{"formula": "CsLiCrO3", "sg": "Cmcm", "xc": "PBE+U", "highest spin magnetic moment among all atomic sites [μB]": 2.040}
{"formula": "MnO", "sg": "I-4m2", "case": "same cell size and shape as CoO", "xc": "GGA-PBE", "highest spin magnetic moment among all atomic sites [μB]": 3.910, "experimental value": "unstrained MnO (Fm-3m): ordered moment 5 μB (for Mn, neutron diffraction)"}
{"formula": "MnI2", "sg": "C2/m", "case": "+0.8% uniaxial strain parallel to [010]", "xc": "DFT-LDA", "highest spin magnetic moment among all atomic sites [μB]": 4.351, "hole conductivity effective mass (directional harmonic mean) [m_0]": 0.632, "strain energy [meV per atom]": 0.312, "σ (uniaxial, tension positive) [GPa]": 0.405, "experimental value": "unstrained MnI2 (hexagonal, P-3m1): ordered moment 4.6 μB (for Mn, neutron diffraction)"}
{"formula": "CdNi2Br6", "case": "2D form, uniaxially strained in-plane by -1%, normal to a shortest lattice vector", "xc": "DFT-LDA", "highest spin magnetic moment among all atomic sites [μB]": 1.310, "strain energy [meV per atom]": 0.512, "in-plane uniaxial stress (+ tensile, − compressive) [N/m]": -0.423}
{"formula": "trirutile CoTa2O6", "case": "+0.75% uniaxial strain parallel to [100]", "xc": "GGA-PBEsol", "highest spin magnetic moment among all atomic sites [μB]": 2.549, "strain energy [meV per atom]": 0.222, "σ (uniaxial, tension positive) [GPa]": 0.952}
{"formula": "alpha-Cr2O3", "case": "applied [11-20]–[1-100] shear of +2.4%", "xc": "DFT-LDA", "highest spin magnetic moment among all atomic sites [μB]": 2.184, "strain energy [meV per atom]": 0.971, "shear stress component [GPa]": 1.536, "experimental value": "unstrained Cr2O3 (corundum, R-3c): ordered moment 2.8 μB (for Cr, neutron diffraction)"}
{"formula": "ε-LiV2O5", "xc": "GGA-PBE", "highest spin magnetic moment among all atomic sites [μB]": 0.601}
{"formula": "Mg2Mn3O8", "sg": "Pmn21", "xc": "r2SCAN meta-GGA", "highest spin magnetic moment among all atomic sites [μB]": 2.900}
{"formula": "FeCoF4", "sg": "Cmmm", "xc": "revPBE", "highest spin magnetic moment among all atomic sites [μB]": 3.780}
{"formula": "VSnS4", "sg": "P3m1", "xc": "DFT-LDA", "highest spin magnetic moment among all atomic sites [μB]": 1.263}
{"formula": "Mn4Hg3Pd", "sg": "Im-3m", "xc": "AM05", "highest spin magnetic moment among all atomic sites [μB]": 3.546}
{"formula": "CsNiSnO4", "sg": "P21", "xc": "r2SCAN meta-GGA", "highest spin magnetic moment among all atomic sites [μB]": 1.950}
{"formula": "CdCoC2O6", "sg": "R-3", "xc": "PBE+U", "highest spin magnetic moment among all atomic sites [μB]": 2.750}
{"formula": "YBiCr2O6", "sg": "R3", "xc": "HSE03", "highest spin magnetic moment among all atomic sites [μB]": 2.936}
{"formula": "TaWCrN3", "sg": "P3m1", "xc": "HSE06 hybrid DFT", "highest spin magnetic moment among all atomic sites [μB]": 2.126}
{"formula": "Eu2Cu2Cd", "sg": "P4/mbm", "xc": "PBE+U", "highest spin magnetic moment among all atomic sites [μB]": 6.760}
{"formula": "MnZn4S5", "sg": "P3m1", "case": "+1.5% shear strain between [0001] and [1-100]", "xc": "GGA-PBE", "highest spin magnetic moment among all atomic sites [μB]": 4.198, "strain energy [meV per atom]": 0.339, "shear stress component [GPa]": 0.351}
{"formula": "BiAsCr2O6", "sg": "R3", "xc": "GGA-PBE", "highest spin magnetic moment among all atomic sites [μB]": 2.402, "hole conductivity effective mass (directional harmonic mean) [m_0]": 1.045}
{"formula": "VS2", "case": "2D form, uniaxial strain εxx = +0.75%, x ∥ shortest lattice vector", "xc": "GGA-PBE", "highest spin magnetic moment among all atomic sites [μB]": 0.938, "strain energy [meV per atom]": 0.447, "in-plane uniaxial stress (+ tensile, − compressive) [N/m]": 0.694}
{"formula": "AgFeGeO4", "sg": "P6222", "xc": "PBE+U", "highest spin magnetic moment among all atomic sites [μB]": 4.250}
{"formula": "MgFe6O8", "sg": "Fm-3m", "xc": "r2SCAN meta-GGA", "highest spin magnetic moment among all atomic sites [μB]": 3.450}
{"formula": "Nb2ZrTiO8", "sg": "Pmm2", "xc": "GGA-PBEsol", "highest spin magnetic moment among all atomic sites [μB]": 0.634}
{"formula": "LiCrPBr", "sg": "P3m1", "xc": "HSE06 hybrid DFT", "highest spin magnetic moment among all atomic sites [μB]": 3.262}
{"formula": "Nb3MoO8", "sg": "Cmmm", "xc": "HSEsol", "highest spin magnetic moment among all atomic sites [μB]": 2.221}